- W substituting for Ru at the Σ7 (321)[-111] symmetric tilt grain boundary in CsCl-type RuAl, one solute atom per 1.00 nm²: r2SCAN meta-GGA (remark: not checked against measurements) segregation energy from a substitutional site in bulk RuAl (negative if bound) (most stable site) -0.56 eV